Computed values

formula  symmetry  case  theory  remark  result
YMn3Al2Ga2O12  C2/m  -  DFT-HSE06  not the ground state  mean atomic volume 9.5 Å³/atom
AgSrTe3V(001) surface  P2_1/m, monoclinic  film thickness 9.4 Å  PET-OMat-S (machine-learned potential)  -  surface energy 0.21 J/m²
GdP5(001) surface  P2_1/m, monoclinic  film thickness 15.5 Å  DFT-PBEsol  -  mean nearest-neighbour distance 2.269 Å
Bi5SbS2Te7  Cm  -  MACE-MPA-0+D3(BJ) (machine-learned potential)  -  bulk modulus 38 GPa
Ag3BrI2(010) surface  Imm2, orthorhombic  film thickness 20.2 Å  DFT-r2SCAN  -  E_vac − E_CBM 4.19 eV
chalcopyrite silver indium diselenide  I-42d, tetragonal  substitutional calcium on the silver site (CaAg), 1 of 8 replaced  DFT-r2SCAN  -  substitution energy -2.48 eV
Ag5Au6Cu  Immm, orthorhombic  -  DFT-r2SCAN  -  lattice parameter along the a axis 4.069 Å; unit-cell parameter b 8.146 Å; length of lattice vector c 12.26 Å; calculated density 14.59 g/cm^3; mean nearest-neighbour distance 2.829 Å; shortest interatomic distance 2.804 Å
F5H4K  I4_1/a, tetragonal  substitutional cesium on the potassium site (CsK), 1 of 4 replaced  DFT-HSE06  -  computed widest gap in the density of states around EF 9.631 eV; computed energy gap between occupied and unoccupied states 9.631 eV
BPt2Sr  P3_212, trigonal  substitutional aluminum on the boron site (AlB), 1 of 9 replaced  DFT-HSE06  -  substitution energy -0.68 eV
MgPd4Sn2Sr(11-20) surface  R-3m, rhombohedral  film thickness 6.8 Å  DFT-PBEsol  -  surface energy 1.03 J/m²
C2N2PbS2  C2/c, monoclinic  neutral nitrogen monovacancy (VN), 28-atom host supercell, chemical potentials taken from the elemental phases  DFT-PBEsol  -  formation energy E_f 2.86 eV
Br2Cl2Mn  P-1, triclinic  neutral manganese monovacancy (VMn), 30-atom host supercell, chemical potentials taken from the elemental phases  rVV10  -  formation energy E_f 3.53 eV
RuRh4  C2/m  -  vdW-DF-C09  -  D(E) averaged from about 0.4 eV below to about 0.4 eV above EF 1.229 states/eV per atom
RbNaTeBr6  P312  -  PET-OMat-S (machine-learned potential)  -  shear modulus (VRH average) 2.86 GPa; polycrystalline Young's modulus (Hill) 7.68 GPa; elastic tensor component C11 14.35 GPa; elastic tensor component C12 8.72 GPa; elastic tensor component C13 5.73 GPa; elastic tensor component C33 8.59 GPa
CsTeTl(11-20) surface  P3m1, trigonal  film thickness 9.9 Å  TASK  -  E_vac − E_CBM 0.66 eV
IrSn2  -  (311) film, about 8 Å thick  DFT-r2SCAN  -  work function φ 4.65 eV
BiMnO4(110) surface  I4_1/amd, tetragonal  film thickness 5.1 Å  DFT-HSE06  -  net magnetic moment μ 0.33 μB per atom
W3Mo  I4/mmm  -  HSE12s  -  D(E) averaged from about 0.2 eV below to about 0.2 eV above EF 0.344 states/eV per atom
HfPbS2Te2  -  two-dimensional structure  WC  -  D(E) averaged from about 0.4 eV below to about 0.4 eV above EF 0.531 states/eV per atom
CoFeGaSi  F-43m, cubic  -  MS1  -  D(E) averaged from about 0.4 eV below to about 0.4 eV above EF 0.583 states/eV per atom
Sc2Te3  P21/m  (010) surface, 4.1 Å film  HSE12s  -  IP 6.13 eV
Fe2V3  P4/mmm, tetragonal  -  DFT-PBEsol  -  Debye temperature derived from elastic moduli 444.2 K
Ga3NiSn2Y3  P31m, trigonal  neutral yttrium on the gallium site (YGa), simulation box of 27 atoms  DFT-r2SCAN  -  average displacement of first-nearest-neighbor atoms away from the defect site 0.092 Å; largest atomic shift in the host crystal 0.149 Å
PtNi2Cu3  P3m1  -  EAM (force field)  without LO-TO splitting  highest Γ-point phonon frequency 287 1/cm
Se10Sn2Ti2Zr  -  neutral tin monovacancy (VSn) in a sheet, simulation box of 30 atoms  DFT-r2SCAN  doubtful: the cell, or its vacuum, may be too small for this result  average displacement of first-nearest-neighbor atoms away from the defect site 0.118 Å; largest atomic shift in the host crystal 0.708 Å
Ga3MnNi2  P4/mmm, tetragonal  -  N12  -  D(E) averaged from about 0.2 eV below to about 0.2 eV above EF 0.485 states/eV per atom; spin polarisation near the Fermi level -6.39 %; maximum local spin moment 2.368 μB
Co4MoTi5  P4/mmm, tetragonal  -  HSE12s  -  D(E) averaged from about 0.4 eV below to about 0.4 eV above EF 0.621 states/eV per atom
B2 CdTm(110) surface  -  film thickness 5.2 Å  DFT-r2SCAN  doubtful  work function φ 3.37 eV
ordered InGa0.5Al0.5Se3  C2/c, monoclinic  -  GW (G0W0 from r2SCAN)  -  computed band gap 1.62 eV
Ge2PdSrZn(100) surface  I-4m2, tetragonal  film thickness 8.5 Å  OFR2  doubtful  D(E) averaged from about 0.2 eV below to about 0.2 eV above EF 0.432 states/eV per atom
Pd6SiSn2(10-10) surface  P-62m, hexagonal  film thickness 6.0 Å  vdW-DF-cx  -  computed band gap 0.00 eV
BaPRu  P4/nmm, tetragonal  -  PET-MAD-S 1.6 (machine-learned potential)  -  elastic tensor component C44 4.03 GPa; ν (Hill average) 0.274